## W2P3 in C2/m, no. 12
r²SCAN results
electronic density of states at the Fermi level N(EF): 0.30 per eV per atom